We ran r2SCAN on an H atom (of a hydroxyl; nearest O at 0.981 and 2.05 Å; its O has Ga at 2.03 Å (which has 5 O), In at 2.08 Å (4 O)) at interstitial H (charge +1; as a hydroxyl; nearest metals Ga at 2.4 Å, In at 2.7 Å, Ga at 2.8 Å, Zn at 2.9 Å and In at 3.5 Å) in low-density a-InGaZnO4 model with ρ = 5.53 g·cm⁻³ (remark: such values missed their lab check, which had only other elements; a learned potential made the glass) and found that its quadrupole coupling C_Q of ²H is 0.252 MHz and its field-gradient asymmetry η is 0.09.